Calculated properties

Li2HfSe2S in Immm / r2SCAN shifted to the HSE06 gap / refractive index at 589 nm (along a) 3.99 / refractive index at 589 nm (along b) 2.98 / refractive index at 589 nm (along c) 2.85
EuPdGe3 in I4mm / DFT-r2SCAN / states at the Fermi level 0.41 per eV per atom